Simulation summary

r2SCAN, from the optical spectrum predicts that NaHg in Cmcm has a Drude plasma energy ħω_p of 5.09 eV.
r2SCAN+rVV10, from the optical spectrum predicts that BaZnSi in P63/mmc has a Drude plasma energy ħω_p of 2.15 eV.
r2SCAN+rVV10, from the optical spectrum gives Hg4ZrCl6 in P-31m a Drude plasma energy ħω_p of 3.22 eV.
r2SCAN, from the optical spectrum predicts that Ta2P in Pnnm has a Drude plasma energy ħω_p of 2.69 eV.
PBEsol, from the optical spectrum gives CaMg2Ag in Cmcm (wavelength: 350, thickness: 10) a Drude plasma energy ħω_p of 4.91 eV.
PBE, from the optical spectrum gives SrPd2Si2 in I4/mmm (wavelength: 633, thickness: 10) a Drude plasma energy ħω_p of 5.21 eV.
r2SCAN, from the optical spectrum gives Cd2AuNbF6 in P-31m a Drude plasma energy ħω_p of 4.86 eV.
r2SCAN, from the optical spectrum gives Ga4Al6Sn in I4/mmm a Drude plasma energy ħω_p of 9.76 eV.
r2SCAN, from the optical spectrum predicts that ScRuB2 in Pnma (wavelength: 633, thickness: 10) has a Drude plasma energy ħω_p of 2.09 eV.
r2SCAN, from the optical spectrum predicts that MgPt in P213 has a Drude plasma energy ħω_p of 5.07 eV.
r2SCAN, from the optical spectrum gives Na2Li2Cu4S5 in R-3m a Drude plasma energy ħω_p of 2.57 eV.
r2SCAN, from the optical spectrum predicts that thorium(II) chloride in P-3m1 has a Drude plasma energy ħω_p of 3.33 eV.
PBEsol, from the optical spectrum predicts that Th3InC in Pm-3m (wavelength: 485, thickness: 10) has a Drude plasma energy ħω_p of 4.32 eV.
r2SCAN, from the optical spectrum gives Li2IrF in P63/mmc a Drude plasma energy ħω_p of 5.71 eV.
r2SCAN, from the optical spectrum gives CsCl-type YTl a Drude plasma energy ħω_p of 4.30 eV.
r2SCAN, from the optical spectrum predicts that AuSn3Sb6 in R-3m has a Drude plasma energy ħω_p of 6.54 eV.